crystal, system, functional, remark, initial-state contribution to the Ga 1s binding energy shift from the average over Ga atoms in the defect-free film [eV], "ΔEB(Ga 1s, initial state) with respect to the same site in the defect-free cell [eV]"
a-InGaZnO4 obtained at a quenching rate of 270 K ps⁻¹, "Ga atom (neighbours O at 1.91, 1.93, 2.05, 2.10 and 2.12 Å; H at 1.76 Å; nearest metal Ga at 2.99 Å; 1.76 Å from the defect) at an O vacancy holding one H (charge -1; as H on metal; the missing O was bonded to 2 In and 1 Ga; nearest metals Zn at 1.5 Å, In at 1.9 Å, Zn at 2.1 Å, Zn at 2.6 Å and Ga at 3.0 Å)", r2SCAN, "not checked against measurements; a learned potential made the glass; metals trap two of the electrons, and in HSE06 such forms are almost never as stable as charge +1; includes a lasting rearrangement of the glass; without the cell's charged background, about 0.2 eV higher per unit of positive charge; with the core hole its sign may differ", 0.19, -0.12